Computed values

r²SCAN+rVV10 with HSE06 band edges predicts that Te on the Ga site in Ga2TeS2 [Cc] (Wyck. 4a, frac. coords. 0 0.07 0) has a (-2/-3) level relative to the valence band maximum of 2.36 eV and a (-2/-3) level's depth below the conduction band minimum of 0.17 eV.

r²SCAN with HSE06 band edges gives Al on Mg's site in BiMg2O2(PO4) [Pnma] (site 4c at 0.4 0.25 0.19) (remark: further charges may be stable) a number of unpaired electrons in the +1 charge state of 0.00 and a number of unpaired electrons in the 0 charge state of 1.

DFT-HSE06 gives S on Cd's site in MgCd3S4 [P-43m] a (-1/-2) level relative to the valence band maximum of 2.28 eV and a (-1/-2) level's depth below the conduction band minimum of 0.42 eV.

DFT-r2SCAN gives VBi6O12 (01-12) [R-3] (Bi termination above O) a direction-averaged surface stress (tensile positive) of -0.7 N/m.